DFT results

WC run on intermetallic Mg7InSn2 (space group I4/mmm, #139) finished: DOS within ~0.2 eV of EF = 0.245 states/eV per atom
r2SCAN run on CaZn3In4N4 (space group I4mm) finished: theoretical VBM–CBM gap = 0.00 eV
HSE06 run on intermetallic FeAl6 (space group Cmcm, #63), Si_Al (site 1 of 3), 1/24 substitution finished: DOS within ~0.4 eV of EF = 0.243 states/eV per atom
r2SCAN+rVV10 run on Sr4TiCoO8 (strontium titanium cobalt oxide) (space group Cmmm, #65), V_O⁰ (next to 1 Co), vs. pure elements, 28 atoms/cell (remark: doubtful: it includes the strain energy of another functional's geometry) finished: energy of formation = 3.50 eV
PBEsol run on intermetallic PdNi3 (space group C2/m, #12) finished: K0 = 218 GPa
rVV10 run on KOsOCl4 (space group C2/m), sheet, 1 layer finished: cleavage energy = 0.29 J/m2
HISS run on KMnCl3 (potassium manganese chloride) (space group P2_1/m, #11) (remark: not the ground state) finished: theoretical VBM–CBM gap = 5.71 eV
r2SCAN+SOC run on CaZn2Sb2 (calcium zinc antimonide) (space group Amm2, #38), P_Sb (8-fold site), 1/12 substitution finished: DOS within ~0.4 eV of EF = 0.094 states/eV per atom
MS0 run on ordered NbW0.5Mo0.5, (110)-oriented film, ca. 9 Å thick, outermost molybdenum exchanged for tantalum finished: DOS within ~0.2 eV of EF = 0.857 states/eV per atom
PBEsol run on Pt12GaPbAl2 (space group I4/mmm) finished: K0 = 238 GPa
r2SCAN run on NiBi2F8 (nickel bismuth fluoride), V_Bi⁰ in a sheet, supercell size: 33 atoms finished: thickness between the outermost atoms = 3.414 angstrom, mean radial displacement of the defect's first coordination shell (positive outward) = 0.171 angstrom, largest displacement magnitude among host-lattice atoms = 0.802 angstrom
r2SCAN+D3(BJ)-ATM+SOC run on intermetallic W5RuIr4 (space group P4/mmm, #123), (101)-oriented surface, slab thickness = 10.9 Å finished: theoretical VBM–CBM gap = 0.00 eV
r2SCAN+SOC run on intermetallic Au5Cu4Al (space group P4/mmm, #123), Hg_Au (next to 2 Au and 8 Cu), 1/20 substitution finished: DOS within ~0.4 eV of EF = 0.280 states/eV per atom
r2SCAN run on ZrHfCS (space group P-3m1, #164), V_Hf⁰, vs. pure elements, 32 atoms/cell finished: energy of formation = 4.10 eV
optB88-vdW run on intermetallic Ti2Nb3Ru5 (space group C2/m, #12), (100)-oriented surface, slab thickness = 19.4 Å (remark: doubtful: it includes the strain energy of another functional's geometry) finished: surface energy = 2.57 J/m2
HSEsol run on BSb (space group P4_2/mnm, #136) finished: theoretical VBM–CBM gap = 1.06 eV
BLYP run on TaP (space group I41md), Zr substituting for Ta, 1 in 18 (remark: doubtful: it includes the strain energy of another functional's geometry) finished: ΔE_sub = -0.62 eV
PBEsol run on CuCd2AlS4 (copper cadmium aluminum sulfide) (space group I-4, #82) finished: ΔEf = -0.72 eV atom⁻¹
MS-PBEl run on face-centered cubic Ir, Re_Ir, 3.7% Re doping (remark: doubtful) finished: DOS within ~0.4 eV of EF = 0.785 states/eV per atom
PET-MAD-S 1.6 (machine-learned potential) run on AuAg2Sn (space group P4/mmm), Cd substituting for Sn, 1 in 8 finished: ΔE_sub = -0.40 eV
PBEsol run on D019 Co3Mo, W_Mo, 1/6 substitution finished: ΔE_sub = -0.13 eV
r2SCAN run on BaTiH4 (space group R-3m), (11-20) surface, 6.9 Å film finished: surface energy = -0.13 J/m2
r2SCAN run on Na2PbMnCl6 (sodium lead manganese chloride) (space group R3, #146), Sb_Mn, 1/4 substitution finished: cell spin magnetic moment = 16 Bohr magnetons, largest single-site spin moment (m_max) = 4.575 Bohr magnetons
r2SCAN run on Zr2AgS4 (space group I41/amd), Hf substituting for Zr, 1 in 8 finished: ΔE_sub = 0.12 eV